Crystal; Symmetry; Case; Functional; Remark; Result
C dangling bond (backed by three Si) with added F near the interface of nitrided SiO2 on the polar faces of 4H-SiC; -; 1.0 Å into the 4H-SiC from interface 2, the C face, (000-1), of 4H-SiC against nitrided SiO2; HISS; "one site in one model; shallow levels aren't counted; a lower structure may be missing"; equilibrium defect charge for any Fermi-level position in the band gap of 4H-SiC 0.00 e
amorphous indium zinc oxide with an atomic In:Zn ratio of 1:1; -; "O atom (bonded to 3 In and 1 Zn; 3.30 Å from the defect) at an O vacancy (charge 0; the missing O was bonded to 2 In and 1 Zn; nearest metals Zn at 1.7 Å, In at 1.7 Å, In at 2.1 Å, In at 3.2 Å and In at 3.4 Å)"; r²SCAN; "not checked against measurements; a learned potential made the glass; with the core hole its sign may differ"; "initial-state O 1s binding energy relative to the average for oxygen in the defect-free film 0.00 eV; O 1s binding energy shift without final-state effects, relative to the same atom in the absence of the defect 0.03 eV"
gas-phase dissociative electron attachment e⁻ + Rh(hfac)(CO) → Rh(CO) + hfac⁻; -; hfac: hexafluoroacetylacetonato; B2GP-PLYP-D3(BJ)//ωB97X-D3(BJ); not checked against measurements; minimum energy thermochemically required for the reaction at 0 K -0.39 eV
HF2⁻ attack on a SiF3-SnH3 cluster representing SiGeSn with Si–Sn bond rupture in aqueous medium; -; 3 further explicit waters, etchant at 1 mol/L, associative path; LC-ωPBE-D3(BJ)/SMD//B3LYP-D4; this method missed its lab check; "free energy of the H-transfer transition state TS4 relative to the isolated reactants at 25 °C -4.8 kJ mol⁻¹; product-complex free energy at 25 °C, referenced to the free reactants -123.1 kJ mol⁻¹"
Ti2Ni-type Hf2Co; -; r2SCAN structure; r²SCAN; -; average Fermi velocity 1.97 ×10⁵ m/s
Y3Os; Pnma; r2SCAN structure, axes c < a < b; PBEsol + Boltzmann transport with a constant mean free path; the same calculation in r2SCAN missed its lab check; "ordinary Hall coefficient for B ∥ a and ωcτ ≪ 1 at 295 K (RH < 0 for electrons) -2.11 ×10⁻¹⁰ m³/C; weak-field ordinary Hall coefficient at 295 K with the magnetic field along the b axis -10.9 ×10⁻¹⁰ m³/C; low-field ordinary Hall coefficient RH at 295 K for B ∥ c -3.01 ×10⁻¹⁰ m³/C; 295 K ordinary Hall coeff. (low field, avg. over directions, − for electrons, + for holes) -5.36 ×10⁻¹⁰ m³/C"
ZrO2:Al (Pca2₁, 6.25% cation-site substitution, 1.56% of O sites vacant for charge balance); -; (001) film at 0% biaxial strain, one quasi-random Zr30Al2O63 cell; r²SCAN+rVV10; -; "average Born effective charge of Al 3.37 e; average Born effective charge of Zr 5.33 e; average Born effective charge of O -2.64 e"
atomic B adsorbate/CoSi(100) (mixed Co/Si termination); -; -; RPBE//rev-vdW-DF2; the same calculation in rev-vdW-DF2 missed its lab check; formation energy relative to BH3(g) and H2(g) 0.36 eV
Ru(C2H5)* + O* -> Ru(CH3CH)* + OH* on Ru (0001); -; -; harmonic transition-state theory on RPBE//rev-vdW-DF2; -; "log10 of the site-normalized forward rate constant in s⁻¹ at unit coverages, 200 °C -3.8; log10 of the site-normalized forward rate constant in s⁻¹ at unit coverages, 300 °C -0.9; log10 of the site-normalized forward rate constant in s⁻¹ at unit coverages, 400 °C 1.1; log10 of the reverse reaction rate per site in s⁻¹ at unit coverages and 300 °C 6.2"
silicon; -; substitutional selenium (Se(Si)), charge +2, no free-carrier scattering, 1e20 defects/cm³; PBEsol (partly with r²SCAN force constants) + T-matrix and Boltzmann transport; "the same calculation in r2SCAN missed its lab check on dopants that give free carriers; from a small supercell, whose images affect the defect strongly"; "lattice thermal conductivity κL at 300 K in the mass-only approximation for defect scattering 82.9 W m-1 K-1; LTC at 300 K with the defect modelled solely by changes in interatomic force constants 109 W m-1 K-1"
adatom of Se on free-standing pentagonal monolayer PdSe2; -; -; r²SCAN+rVV10 + SOC; such values missed their lab check; "(+1/0) level relative to the valence band maximum -0.63 eV; (+1/0) level's depth below the conduction band minimum 2.24 eV; defect level ε(+1/0) with respect to the vacuum level -6.24 eV; (0/-1) level relative to the valence band maximum 1.79 eV; (0/-1) level's depth below the conduction band minimum -0.19 eV; defect level ε(0/-1) with respect to the vacuum level -3.81 eV"
an isolated pair of neutral Cu and Tc atoms; -; lowest electronic state found, spin-unrestricted; scalar-relativistic r²SCAN; -; "Nα − Nβ at R = 0.7 Å 2; Nα − Nβ at R = 0.8 Å 2; Nα − Nβ at R = 0.9 Å 2; Nα − Nβ at R = 1 Å 2; Nα − Nβ at R = 1.1 Å 2; Nα − Nβ at R = 1.2 Å 2"
EI fragmentation Ru(NH2)2 + e⁻ → [NH2]⁺ + Ru(NH2) + 2e⁻ (gas phase); -; -; ωB97M-V//ωB97X-D3(BJ); "not checked against measurements; a ground state's spin is unsure"; minimum energy thermochemically required for the reaction at 0 K 14.19 eV
amorphous 2:3:1 indium-gallium-zinc oxide; -; "O atom (bonded to 2 In and 1 Ga; to 3 In and 1 Ga without the defect; 1.75 Å from the defect) at an O vacancy (charge +2; the missing O was bonded to 1 In and 2 Ga; nearest metals Ga at 2.2 Å, In at 2.3 Å, Ga at 2.4 Å, Ga at 3.4 Å and Zn at 3.5 Å)"; LAK on r²SCAN geometries; "such values missed their lab check; a learned potential made the glass"; C_Q(¹⁷O) 4.76 MHz
the second transition state in the aqueous cleavage of the V-O bond of VO(OH)2-OVO(OH)2 (a cluster model of V2O5) by F⁻; -; "3 further explicit waters, etchant at 1 mol/L, a path on which the metal first binds the new group; at this point: 2 H transfers"; ωB97M-V/SMD//B3LYP-D4; -; "bond order (Wiberg) of the V–O linkage to the departing fragment 0.64; q_IAO(central V) 1.47 e; intrinsic atomic orbital (IAO) charge of the departing oxygen -0.81 e"
Mo/Mo(110), single adatom at a close-packed step with alternating Mo and Sn edge atoms; -; -; transition-state theory on RPBE with r²SCAN+rVV10's prefactor; "the same calculation in r2SCAN+rVV10 missed its lab check on barriers; the adatom is metastable, as it's lower once it enters or rearranges the surface; the added element's arrangement is assumed"; "per-path rate constant for interlayer hopping down the step at 25 °C 1e-20 s⁻¹; per-path rate constant for interlayer hopping down the step at 100 °C 3.8e-14 s⁻¹; per-path rate constant for interlayer hopping down the step at 250 °C 1.2e-06 s⁻¹; per-path rate constant for interlayer hopping down the step at 400 °C 0.017 s⁻¹"
the aqueous cleavage of the Si-O bond of Si(CH3)(OH)2-OSiH3 (a cluster model of a low-k organosilicate) by HF2⁻ with NH4⁺; -; 3 further explicit waters, etchant at 1 mol/L, its parts already together, associative path; LC-ωPBE-D3(BJ)/SMD//B3LYP-D4; this method missed its lab check; "G_rel of the reactant complex (RC) at 25 °C, with the infinitely separated reactants set to zero 19.4 kJ mol⁻¹; Gibbs free energy of the first transition state (Si-F bond formation) relative to the separated reactants at 25 °C 75.5 kJ mol⁻¹; G(adduct intermediate) − G(separated reactants) at 25 °C 53.5 kJ mol⁻¹; ΔG‡ of the second TS (Si–O scission with H transfer, 25 °C) measured from the separated reactants 63.6 kJ mol⁻¹; product-complex free energy at 25 °C, referenced to the free reactants 9.9 kJ mol⁻¹"
bare amorphous InGaZnO4; -; etch step PF3(g) → F (on 1 In and 1 Zn) + PF2 (on 1 O) (PF3 breaking its P-F bond), 1.16 nm² cell; HSE06-D3(BJ)//r²SCAN+rVV10; one patch of a glass that a learned potential made; "computed pre-reaction bandgap of the thin slab with surface states 2.99 eV; pre-reaction highest occupied energy level of the slab with respect to vacuum -8.03 eV; LUMO level of the slab before the etch step (E_vac = 0) -5.04 eV; computed electronic band gap of the thin slab in the transition structure, with surface states included 3.10 eV; computed band gap of the thin slab with adsorbed products, including surface states 2.93 eV"
monoclinic zirconium dioxide; P2_1/c, #14; missing oxygen atom next to a missing oxygen atom (v(O)–v(O)), charge +1, spin 1/2, on the O site with 4 Zr at a mean 2.21 Å and the O site with 3 Zr at a mean 2.09 Å, about C1 symmetry, nucleus: Zr with 7 O at 2.06 to 2.27 Å, 3.41 Å from the atom with the most spin; r²SCAN on HSE06 geometries; "hardly checked against measurements for such a metal; much of the isotropic part may be the PAW potential's error; the isotropic part is numerically unsure by about 3 MHz; the orbital term is left out, and may be large; the isotropic part lacks core polarization; in a test radical the isotropic part was over 25% off the all-electron value"; isotropic component of the ⁹¹Zr hyperfine tensor -6.23 MHz
amorphous SiO2 with 4.1 OH/nm²; -; "reaction O-H* + (O)2Si(OEt)2* → (O)3Si(OEt)* + EtOH (later ligand exchange; following O-H* + Si(OEt)4 → O-Si(OEt)3* + EtOH and then O-H* + O-Si(OEt)3* → (O)2Si(OEt)2* + EtOH; the grafted Si is bonded to two O of the surface), 1.45 nm² cell"; ωB97M-V//r²SCAN+rVV10; "not checked against measurements; one patch of a glass that a learned potential made"; ΔEr at the best site identified, products at infinite separation 1.54 eV
amorphous Si3N4 with 4.3 NH2 and 4.3 NH per nm²; -; "reaction N-H* + Ru(tmm)(CO)3 → N-Ru(CO)3(tmm·H)* (Ru(tmm)(CO)3 = tricarbonyl(trimethylenemethane)ruthenium) at a full inhibitor layer of benzenethiol (bound by PhSH + NH2* → C6H5S* + NH3; 3.4 per nm²), 1.16 nm² cell, gas at 10 Pa"; transition-state theory on r²SCAN+rVV10; "not checked against measurements; from a constrained structure, not a true saddle; its edge-sharing tetrahedra may be unusually reactive; one patch of a glass that a learned potential made; the final products' energy is unknown; the slab has a lower form; with estimated vibrations"; "log10 of the net rate per site in s⁻¹ at 150 °C, ignoring competing reactions -42.2; log10 of the net rate per site in s⁻¹ at 250 °C, ignoring competing reactions -34.2; log10 of the net rate per site in s⁻¹ at 350 °C, ignoring competing reactions -28.8"
the reaction CH2CCHCH* → CH2CCHC* + H* on Rh(111); -; -; optB88-vdW//rev-vdW-DF2; the same calculation in rev-vdW-DF2 missed its lab check; Ea from the adsorbed reactant 0.58 eV
Hf0.5Zr0.5O2:Mg (Pca2₁, 3.12% cation-site substitution, 1.56% of O sites vacant for charge balance); -; clamped to the polar phase's (111) plane at 0% biaxial strain, in its own lowest orientation, one quasi-random Zr16Hf15MgO63 cell; HSE06 on r²SCAN+rVV10 geometries; not checked against measurements; relative energy (polar Pca2_1 film = 0) 0.0 meV per formula unit
a single Pt adatom on Cu(111); -; -; r²SCAN+rVV10; -; "shortest distance to an Cu atom at the transition state of the lowest-barrier hop 2.38 angstrom; perpendicular height at the transition state for the most favourable hop, referenced to the clean surface's highest atom 1.85 angstrom; net Bader charge at the saddle point of the lowest-energy hopping path -0.48 e; abs(μ_spin) on the adatom (Hirshfeld, easiest-hop saddle) 0.00 μ_B"